Formula & Space group & Case & Theory & Remark & Result \\
\hline
elemental silicon & Fd$\bar{3}$m & Mn substituting for Si at the Lomer dislocation, Burgers vector 1/2⟨110⟩, line along ⟨110⟩, glide plane (001), core structure: 5/7 ring, one defect per 15.4 Å of line & r²SCAN & not checked against measurements; the crystal between the cell's cores is strongly sheared & charge transition level ε(+1/0) in the bulk, relative to the VBM 0.17 eV; charge transition level ε(0/-1) in the bulk, relative to the VBM 0.51 eV \\
SiC & P63mc & interstitial N at the C core of the Frank partial of vacancy type, 4H polytype, Burgers vector 1/4[0001], line along ⟨11-20⟩, fault plane (0001), lowest core structure found, one defect per 12.3 Å of line & r²SCAN & not checked against measurements & core-site defect level (+1/0) above bulk E$_v$ 1.42 eV; charge transition level ε(+3/+1) in the bulk, relative to the VBM 0.35 eV; charge transition level ε(+1/0) in the bulk, relative to the VBM 0.55 eV; charge transition level ε(0/-1) in the bulk, relative to the VBM 1.71 eV \\